Calculations on a (001) film of In (about 7 Å thick, with Sn for the outermost In) with optB86b-vdW (remark: doubtful) yield a density of states within about 0.2 eV of the Fermi level of 0.302 states/eV per atom.
With DFT-r2SCAN, we obtain for a (100) film of AsNbP (about 8 Å thick, orientation given in the ordered crystal's axes, with antimony in place of the outermost arsenic) a density of states within about 0.2 eV of the Fermi level of 0.420 states/eV per atom.
With DFT-PBEsol, we obtain for a (100)-oriented surface of Ga2Nb3 (#127) (film 3.5 angstroms in thickness) a density of states within about 0.2 eV of the Fermi level of 1.026 states/eV per atom.
With DFT-PBE, we obtain for a sheet of 2H-tantalum disulphide (3L) a density of states within about 0.2 eV of the Fermi level of 0.731 states/eV per atom.
Calculations on the (010) surface of CrWB2 (Amm2) (6.1 Å film) with DFT (LDA) (remark: doubtful) yield a density of states within about 0.2 eV of the Fermi level of 0.726 states/eV per atom.
Calculations on a (001)-oriented surface of Mg4Ni3 (#12) (film 10.7 angstroms in thickness) with AM05 yield a density of states within about 0.2 eV of the Fermi level of 0.709 states/eV per atom.
Calculations on a (110)-oriented surface of B2 iron rhodium (#221) (film 4.3 angstroms in thickness) with optB88-vdW yield a density of states within about 0.2 eV of the Fermi level of 0.819 states/eV per atom, a spin polarisation near the Fermi level of -50.79 % and a largest spin moment on one atom of 3.261 μB.
Calculations on a (10-10)-oriented surface of InN3Ti2 (#164) (film 10.6 angstroms in thickness) with DFT-PBEsol yield a density of states within about 0.2 eV of the Fermi level of 0.296 states/eV per atom.
With DFT-PBEsol, we obtain for a (100)-oriented surface of AsCoMn (#129) (film 3.6 angstroms in thickness) a density of states within about 0.2 eV of the Fermi level of 1.153 states/eV per atom, a spin polarisation near the Fermi level of -51.69 % and a largest spin moment on one atom of 3.075 μB.
Calculations on the (111) surface of Al (Fm-3m) (14.0 Å film) with DFT-PBE yield a density of states within about 0.2 eV of the Fermi level of 0.467 states/eV per atom.
With DFT (LDA), we obtain for a (100) film of GeSiW (with a thickness of about 8 Å) a density of states within about 0.2 eV of the Fermi level of 0.538 states/eV per atom.
With DFT-r2SCAN, we obtain for a sheet of Ge2Si (I4/mmm) (3 layers) (remark: doubtful) a density of states within about 0.2 eV of the Fermi level of 0.360 states/eV per atom.
Calculations on a (010)-oriented surface of CGe3Si2Sn2 (#8) (film 3.9 angstroms in thickness) with DFT-r2SCAN (remark: doubtful) yield a density of states within about 0.2 eV of the Fermi level of 0.414 states/eV per atom.
Calculations on a (10-10)-oriented surface of C3NbTa2 (#164) (film 11.0 angstroms in thickness) with DFT-PBE yield a density of states within about 0.2 eV of the Fermi level of 0.416 states/eV per atom.
Calculations on a (001) film of tungsten silicide (thickness of about 12 Å, with substitution of the outermost Si by As) with DFT-r2SCAN yield a density of states within about 0.2 eV of the Fermi level of 0.632 states/eV per atom.
With DFT (LDA), we obtain for the (010) surface of TiCoSi (Pnma) (5.5 Å film) a density of states within about 0.2 eV of the Fermi level of 0.780 states/eV per atom.
Calculations on a (100)-oriented surface of O4TaW (#65) (film 14.0 angstroms in thickness) with DFT-PBE yield a density of states within about 0.2 eV of the Fermi level of 0.463 states/eV per atom.
Calculations on a (010)-oriented surface of MnP-type palladium monosilicide (film 3.5 angstroms in thickness) with DFT-PBE yield a density of states within about 0.2 eV of the Fermi level of 0.477 states/eV per atom.
Calculations on a (0001)-oriented surface of corundum-type dititanium trioxide (film 4.7 angstroms in thickness) with DFT-r2SCAN yield a density of states within about 0.2 eV of the Fermi level of 0.666 states/eV per atom.
Calculations on the (010) surface of WMoGeSi3 (Amm2) (6.8 Å film) with DFT-PBEsol yield a density of states within about 0.2 eV of the Fermi level of 0.745 states/eV per atom.
With DFT-r2SCAN, we obtain for a (11-20)-oriented surface of CHf2N (#166) (film 6.4 angstroms in thickness) a density of states within about 0.2 eV of the Fermi level of 0.333 states/eV per atom.
With DFT-r2SCAN, we obtain for a (010)-oriented surface of AuLa (#63) (film 5.7 angstroms in thickness) a density of states within about 0.2 eV of the Fermi level of 1.085 states/eV per atom.
With vdW-DF-cx, we obtain for a (010)-oriented surface of IrSi2Ti (#26) (film 13.9 angstroms in thickness) a density of states within about 0.2 eV of the Fermi level of 0.627 states/eV per atom.
With DFT-PBE, we obtain for a (11-20)-oriented surface of trinickel nitride (#182) (film 11.5 angstroms in thickness) a density of states within about 0.2 eV of the Fermi level of 0.721 states/eV per atom.